{"formula": "amorphous Si2N2O with 1.7 NH2/nm², 3.4 OH/nm² and 3.4 NH/nm², after uptake of 6.8 HF/nm²", "case": "reaction HF(g) → HF(surface, split or whole), lateral cell area of 1.18 nm²", "xc": "HSE06//r2SCAN+rVV10", "remark": "not checked against measurements; a rebuilt layer, which a real surface needn't reach; its edge-sharing tetrahedra may be unusually reactive; one patch of a glass that a learned potential made; the starting surface has a lower form", "integral reaction energy at this coverage, averaged from zero coverage [eV]": -1.55, "mean reaction energy between 5.1 nm⁻² and this coverage [eV]": -1.29}
{"formula": "clean Si0.5Ge0.5(001)-(2×1) surface", "case": "band of the Si-H stretch of SiH3 bonded to Si (the higher in wavenumber of 2 such; 2 modes per cell) at the reacting site after the step Si2H6(g) → Si2H5* + H* (at the two atoms of one dimer (bare Si and bare Si)), lateral cell size 2.5 nm²", "xc": "PBEsol", "remark": "the product may have lower forms", "mean length of the bonds involved in the stretch [angstrom]": 1.501}
{"formula": "amorphous In-Ga oxide (In:Ga = 1:2)", "case": "O atom (bonded to 1 In and 3 Ga at 1.85 to 2.50 Å), defect-free, quenched sample 3", "xc": "r2SCAN", "remark": "such values missed their lab check; a learned potential made the glass; the sign means little, as η is near 1", "¹⁷O quadrupole coupling C_Q (eQV_zz/h) [MHz]": -2.67, "electric field gradient asymmetry parameter": 0.96}
{"formula": "4H-carborundum", "case": "Ga-Ga pair (GaSi–GaSi), 4H polytype, charge -1, spin 1/2, on the hexagonal site of Si and the hexagonal site of Si, about Cs symmetry, nucleus: C with 4 Si at 1.88 to 1.89 Å, 6.15 Å from the atom with the most spin, mean of 2 alike", "xc": "HSE06", "¹³C Fermi contact term a [MHz]": 4.72, "dipolar ¹³C hyperfine coupling constant T (A∥ = a_iso + 2T) [MHz]": 2.45, "local spin population from Voronoi analysis [electrons]": 0.022, "net s-electron spin within the atom's projector augmented-wave sphere [electrons]": 0.001, "p-projected spin magnetization within the atom's PAW sphere [electrons]": 0.013}
{"formula": "Cu3Sn", "sg": "Pmmn", "case": "D0a structure, axes b < c < a, in shear on (010) along [001], other stresses relaxed", "xc": "r2SCAN", "G (small strain) [GPa]": 58}
{"formula": "α-gallium sesquioxide", "sg": "R-3c", "case": "Zn in an interstitial position (Zn_i), charge state +2", "xc": "HSE06", "on-site force constant of Zn along the softest direction [eV/Å²]": 11.8, "intermediate principal value of the onsite force-constant tensor Φ_ii of the zinc atom [eV/Å²]": 11.8, "largest eigenvalue of the on-site force-constant matrix of Zn [eV/Å²]": 23.4}
{"formula": "clean h-La2O3(0001) surface", "case": "surface O atom (bonded to N of the adsorbate; 2.7 Å above the adsorbate-free surface's top heavy atom) beside reacted NF3 (split into NO (with O from the slab, on La and O) and 3 × F (on La)), 0.83 nm⁻² coverage", "xc": "r2SCAN ΔSCF on r2SCAN+rVV10 geometries", "remark": "its lab check passed, but had no case like this; other products may be lower; a little less sure, as it converged slowly", "O 1s binding energy (referenced to the vacuum level of the adsorbate-free surface, calibrated to one measured line) [eV]": 537.39}
{"formula": "amorphous In-Ga-Zn oxide (In:Ga:Zn = 5:1:6)", "case": "Zn atom (bonded to 4 O; 3.84 Å from the defect) at two interstitial H from a split H2 (charge 0; as one H on metal and a hydroxyl; the metals nearest to either H are Zn at 1.7 Å, Zn at 1.8 Å, In at 2.7 Å, Zn at 2.7 Å and Zn at 2.7 Å)", "xc": "HSE06 on r2SCAN geometries", "remark": "such values missed their lab check; a learned potential made the glass", "⁶⁷Zn NMR quadrupolar coupling parameter C_Q [MHz]": 21.8}
{"formula": "zero-bias MIM junction of FE Hf0.5Zr0.5O2(001) (Pca2_1) with Mo(110) on both sides", "case": "t = 8 cation planes, ordered alloy, bcc Mo lattice-matched to the film by strain, abrupt single-domain model, P counted from cubic fluorite and pointing bottom to top, interstitial H between planes 2 and 3 (cation planes, from the bottom), one per 79 Å² of interface, uncharged cell", "xc": "RPBE on r2SCAN+rVV10 geometries", "remark": "not checked against measurements", "formation energy of the added H, relative to H2 at 0 K, uncorrected [eV]": 1.43}
{"formula": "C(100)-(2×1):H diamond with one H per dimer C", "case": "etch step (*C)2(*CH)CH + HCl(g) → (*C)2(*CH)CCl + H2(g) (HCl replacing H), periodic slab with a lateral area of 1.01 nm²", "xc": "r2SCAN+rVV10", "remark": "this method missed its lab check on barriers", "activation energy E_a with respect to the adsorbed reactant state [eV]": 3.21, "transition-state energy relative to the separated reactants [eV]": 3.06, "reverse barrier from the adsorbed products [eV]": 2.53, "overall barrier height (greatest energy of any state above any preceding one, desorption steps included) [eV]": 3.21}
{"formula": "bare (10-10) face of GaN", "case": "Cl atom (bonded to Ga of the surface) of reacted SiHCl3 (split into Cl2HSi (on Ga and N) and Cl (on Ga)), 1.01 nm⁻² coverage", "xc": "r2SCAN+rVV10", "remark": "other products may be lower", "interatomic distance of the Cl-Ga bond (adsorbate to substrate) [angstrom]": 2.19, "height relative to the topmost heavy atom of the surface before adsorption [angstrom]": 2.1}
{"formula": "cubic zinc telluride", "sg": "F-43m", "case": "Sb incorporated on the Zn sublattice (SbZn), net magnetization 1 μB (q = 0), 0 μB (q = -1)", "xc": "HISS", "remark": "such values missed their lab check", "E_em^vert (e⁻ capture, initial q = 0) [eV]": 0.35, "vertical absorption energy for exciting an electron from the defect at charge -1 to the conduction band [eV]": 1.64, "photon energy of vertical emission on hole capture at charge -1, if radiative [eV]": 1.00, "vertical photoionization energy for hole emission from charge state 0 [eV]": 2.28}
{"formula": "β-trisilicon tetranitride", "case": "C incorporated on the Si sublattice (CSi), net magnetization 0 μB (q = -2), 1 μB (q = -3)", "xc": "r2SCAN", "remark": "one charge is never the lowest (negative U); this method missed its lab check", "triple acceptor level (2−/3−) above E_v [eV]": 4.62, "triple acceptor level (2−/3−) below E_c [eV]": 0.37}
{"formula": "reaction Mo(N(CH3)2)4* + H* → Mo(N(CH3)2)3* + HN(CH3)2* on Mo(321)", "xc": "harmonic transition-state theory on RPBE//rev-vdW-DF2", "remark": "the barrier may be far too high, as the path may not begin at the reactant's lowest pose; only an estimate, as no saddle converged", "log10 k_fwd (s⁻¹ per site, unit coverages) at 200 °C": 4.3, "log10 k_fwd (s⁻¹ per site, unit coverages) at 300 °C": 5.8, "log10 k_fwd (s⁻¹ per site, unit coverages) at 400 °C": 6.9, "common logarithm of the rate constant of the back reaction in s⁻¹ per site, at 300 °C and unit coverages": -5.1}
{"formula": "amorphous Ga-Zn oxide (Ga:Zn = 2:1)", "case": "Ga atom (neighbours O at 1.84, 1.89 and 2.14 Å; H at 1.80 Å; nearest metal Zn at 2.70 Å; 1.8 Å from the defect) with the most spin in its sphere at an O vacancy holding one H (charge 0; as H on metal; the missing O was bonded to 2 Ga and 1 Zn; nearest metals Ga at 1.8 Å, Zn at 2.0 Å, Ga at 2.4 Å, Ga at 2.6 Å and Zn at 3.2 Å)", "xc": "LAK on r2SCAN geometries", "remark": "a learned potential made the glass; it may ionize in a larger cell; this form is never the stable one in HSE06", "s-channel spin population in the atom's projector augmented-wave sphere [electrons]": 0.126, "p-projected spin density integrated over the atomic PAW sphere [electrons]": 0.100, "atomic d spin population ρ_d within the PAW radius [electrons]": 0.005}
{"formula": "amorphous InGaZnO4 with a low mass density of 5.24 g cm⁻³", "case": "Ga atom (bonded to 4 O; 2.83 Å from the defect) at an O vacancy (charge +2; the missing O was bonded to 1 In, 1 Ga and 1 Zn; nearest metals Ga at 2.4 Å, In at 2.5 Å, Zn at 2.6 Å, Ga at 2.8 Å and Zn at 3.3 Å)", "xc": "r2SCAN", "remark": "such values missed their lab check; a learned potential made the glass", "⁷¹Ga quadrupole coupling C_Q (eQV_zz/h) [MHz]": -13.1, "electric field gradient asymmetry parameter": 0.59}
{"formula": "otherwise clean InSb(110)", "case": "reaction H* + H* → H2(g) (recombinative desorption) at two bonded surface atoms (In-H and Sb-H), 1.80 nm² cell", "xc": "ωB97M-V//r2SCAN+rVV10", "remark": "not checked against measurements", "energy change of reaction, final state = separated products [eV]": -0.18, "ΔE_rxn (adsorbed products, before desorption) [eV]": -0.28, "desorption energy of the gaseous product [eV]": 0.10}
{"formula": "OH⁻ attack on a Si(GeH3)(OH)2-GeH3 cluster representing SiGe with Si–Ge bond rupture in aqueous medium", "case": "no additional explicit waters, 1 M etchant, associative pathway", "xc": "ωB97M-V/C-PCM//B3LYP-D4", "remark": "this method missed its lab check; in ωB97M-V/SMD it lies below a neighboring minimum, so is no barrier from that side; with so few waters the separated reactants lie too high, so the etchant seems too reactive", "ΔG of TS2 vs. separated reactants (Si–Ge cleavage, 25 °C) [kJ/mol]": -91.2}
{"formula": "atomic N adsorbed on bare tetragonal SrTiO3(001), SrO-ended", "case": "adsorbate density 0.83 nm^-2", "xc": "rev-vdW-DF2//r2SCAN+rVV10", "remark": "not checked against measurements; the real surface's reconstruction is left out; a bond of the surface opens", "adsorption energy E_ads (negative = exothermic) [eV]": -2.58, "adsorption energy with respect to 1/2 N2(g) [eV]": 2.58}
{"formula": "polar orthorhombic (Pca21) HfO2 with Ba on 6.25% of the cation sites and Nb on 12.5% of the cation sites", "case": "stress-free, one quasi-random Hf26Nb4Ba2O64 cell, uniform polarization reversal with oxygen crossing the cation planes, through Pbcm", "xc": "r2SCAN+rVV10", "average displacement of the anions with respect to the cations [angstrom]": 0.655, "anion effective charge Z_eff averaged over its displacement [e]": -2.07}
{"formula": "YAl3N4", "sg": "Cm", "case": "K on Al's site, an ordered alloy, on the 2a site with 4 N neighbours at a mean 1.95 Å", "xc": "HSE06", "remark": "the host's gap may be too narrow", "transition level (4+/3+) above E_v [eV]": 1.10, "transition level (4+/3+) below E_c [eV]": 2.63}
{"formula": "cubic copper", "sg": "Fm-3m", "case": "dissolved Cd", "xc": "r2SCAN", "remark": "this method missed its lab check on differences between solutes", "activation energy for vacancy-mediated diffusion at equilibrium, referenced to the most stable site [eV]": 1.71}
{"formula": "cubic cobalt monoaluminide", "sg": "Pm-3m", "case": "sheared along [001] on the (110) plane with hydrostatic pressure held at 4 GPa, remaining stresses relaxed, stress and strain referenced to the hydrostatically compressed crystal", "xc": "PBEsol", "Cauchy shear stress at 21% shear strain [GPa]": 23.5, "Cauchy shear stress at 24.5% shear strain [GPa]": 24.4, "Cauchy shear stress at 28% shear strain [GPa]": 24.5, "Cauchy shear stress at 31.5% shear strain [GPa]": 24.0, "Cauchy shear stress at 35% shear strain [GPa]": 23.0}
{"formula": "diffusion of the interstitial C along the (011) twin boundary in MnP-type NiSi", "xc": "PBEsol", "remark": "not checked against measurements", "E_m along [100] [eV]": 1.37, "E_m along [01-1] [eV]": 1.45, "excess migration barrier over bulk for the easiest direction [eV]": 0.43, "migration barrier in the easiest direction minus the bulk's, plus the segregation energy [eV]": -0.22}